compound	space group	system	method	remark	result
the gas-phase dissociation Ti(OMe)3(SMe) → Ti(OMe)3 + SMe	-	-	PBE0-D3(BJ)//ωB97X-D3(BJ)	not checked against measurements	bond cleavage energy at 0 K 2.82 eV
gaseous CuCl(PH3)	-	name: chloro(phosphine)copper	r2SCAN-D4//ωB97X-D3(BJ)	not checked against measurements; the double hybrid and the other functionals disagree	first adiabatic ionization energy 9.03 eV
gas-phase dissociative electron attachment e⁻ + AlH2(OSiMe3) → AlH(OSiMe3)⁻ + H	-	-	PBE0-D3(BJ)//ωB97X-D3(BJ)	not checked against measurements	thermodynamic threshold energy at 0 K 2.24 eV
gaseous PFBr2	-	name: dibromofluorophosphine	ωB97M-V//ωB97X-D3(BJ)	-	ΔE for cation relaxation from the neutral equilibrium structure -0.53 eV
hydroxylated h-La2O3(0001) with 10.0 OH nm⁻²	-	reaction aniline → NHPh* + H* (by N-H scission), 1.20 nm² periodic slab, gas held at 10 Pa	transition-state theory on HSE06-D3(BJ)//r2SCAN+rVV10	r2SCAN+rVV10 missed its lab check on sticking probabilities; includes a rearrangement of the surface; the product can fall back, so it assumes a further step that takes 1 s; the product is barely a minimum; the slab has a lower form; the surface has many forms, and lower ones may exist; with estimated vibrations	log10 of the net rate per site in s⁻¹ at 150 °C, for this reaction in the absence of competing ones -3.5; log10 of the net rate per site in s⁻¹ at 250 °C, for this reaction in the absence of competing ones -4.7; log10 of the net rate per site in s⁻¹ at 350 °C, for this reaction in the absence of competing ones -6.2; log10 of the net rate per site in s⁻¹ at 450 °C, for this reaction in the absence of competing ones -7.3
one In atom replacing one Si atom 2.5 Å under the Si-terminated (112) face of WSi2 in its tetragonal form	-	-	r2SCAN+rVV10 on rescaled rev-vdW-DF2 geometries	the same calculation in rev-vdW-DF2 missed its lab check on pure metals; metastable, as a structure with a displaced host atom lies over 1 eV lower	E_form(In_Si) with respect to InH3(g) − 3/2 H2(g) and solid Si 0.61 eV; E_seg (vs. equivalent site 4.4 Å deep, negative when this site is preferred) 0.28 eV
reaction Mo(HN(CH3)2)(N(CH3)2)N* → Mo(N(CH3)2)N* + HN(CH3)2* on Mo/N-terminated β-Mo2N(001)	-	-	rev-vdW-DF2	-	stretched Mo-N bond length in the TS geometry (bond breaking) 3.22 angstrom; magnitude of the imaginary vibrational wavenumber at the saddle point, slab kept rigid 91 cm⁻¹; net Bader charge on the adsorbate in the activated complex -0.71 e; zero-point vibrational energy correction to the forward reaction barrier -0.08 eV
Ru + Au system (two neutral atoms in free space)	-	lowest electronic state found, classical scattering, repulsive part of the potential, vs. center-of-mass energy	scalar-relativistic ωB97M-V	not checked against measurements	transport cross section at 100 eV 5.21 Å²; transport cross section at 300 eV 3.44 Å²; transport cross section at 1000 eV 2.04 Å²; transport cross section at 3000 eV 1.16 Å²
gas-phase silylation Sc(MeCp)3 + SiH4 → Sc(MeCp)2(SiH3) + MeCpH	-	MeCpH: 1-methylcyclopentadiene	PW6B95-D3(BJ)//ωB97X-D3(BJ)	not checked against measurements	ΔH_rxn at 298 K 105.5 kJ mol⁻¹
1T-HfS2	P-3m1	Cl interstitial, optimal growth conditions for doping, Cl at -1.43 eV on a chemical-potential scale where the pure element is 0	r2SCAN+rVV10 with HSE06 band edges	a lower state may be missing; the guest may have taken a host atom's site; not converged with the cell's size; not checked against measurements	formation energy (charge +1, Fermi level at VBM) 1.16 eV; ΔH_f (E_F = E_VBM + E_g/2) 2.08 eV
wurtzite ZnO with 33.3% Be on the cation sublattice	-	zero stress, one Zn32Be16O48 SQS supercell, best unconstrained minimum-energy path found for switching 48 f.u.	r2SCAN+rVV10	-	average volume per cation in the transition-state structure 20.20 Å³; lattice parameter ratio c/a of the transition-state structure 1.638; calculated band gap (at the transition state) 2.27 eV
amorphous Ga-Zn oxide (Ga:Zn = 1:2)	-	Zn atom (neighbours O at 2.00, 2.02, 2.12, 2.16 and 2.17 Å; nearest metal Zn at 2.82 Å), defect-free, quenched sample 2	LAK ΔSCF on r2SCAN geometries	not checked against measurements; a learned potential made the glass	Zn 2p XPS binding energy shift vs. the mean over Zn atoms in the defect-free film 0.05 eV
low-density a-InGaZnO4 (ρ = 4.75 g/cm³)	-	In atom (bonded to 5 O; 3.57 Å from the defect) at an O vacancy (charge 0; the missing O was bonded to 2 In and 1 Ga; nearest metals Ga at 1.6 Å, In at 1.8 Å, In at 2.4 Å, Ga at 3.4 Å and In at 3.6 Å)	HSE06 on r2SCAN geometries	such values missed their lab check, which had only other elements; a learned potential made the glass	¹¹⁵In quadrupolar coupling constant C_Q 80 MHz
SiO2/Si(110) interface	-	Si dangling bond (backed by three Si, a centre of the Pb family) near the interface, 0.7 Å into the Si from interface 2, total charge 0, reaction: Si• + H2 → Si-H + H	LC-ωPBE	one path at one site in one model; the bonds that change differ from those named; the released atom ends up bonded, not free; the same calculation in HSE06 missed its lab check	relative energy of the initial state (zero: separated neutral dangling bond and H2 gas molecule) 0.51 eV; transition-state energy relative to the isolated neutral dangling bond and gas-phase H2 1.57 eV; energy of the reaction-path end point relative to the neutral dangling bond and H2 at infinite separation 1.04 eV; E(separated products) − E(separated reactants) 1.04 eV
reaction Ru(PhEt)(chd)* → Ru(cyclo[CH2CHCHCHCHCH])(PhEt)* + H* on Ru(0001)	-	PhEt: ethylbenzene, chd: 1,3-cyclohexadiene	RPBE//rev-vdW-DF2	the reactant is unbound in this method, so this means little	activation energy from the adsorbed reactant 0.51 eV
intermediate in the aqueous cleavage of the Si-F bond of SiH3-F by acid hydrolysis with H3O⁺	-	3 further explicit waters, etchant at 1 mol/L, associative path; at this point: adduct	B3LYP-D4/C-PCM	-	internuclear distance of the scissile Si–F bond to the leaving group 1.681 angstrom; Si-O bond length (entering group) 2.274 angstrom; angle between the newly formed bond and the leaving-group bond 178 °